Calculated properties

We ran r²SCAN+rVV10 on rock-salt MgO with 2 Ge for Mg and 2 Mg vacancies in 16 formula units (lowest arrangement found, stress-free, space group P4mm) (remark: not checked against measurements) and found that its effective CN of Ge atoms is 5.6, its Δr_max(Ge) from the ideal site is 0.03 Å and its Δr_max(O) from the ideal site is 0.24 Å.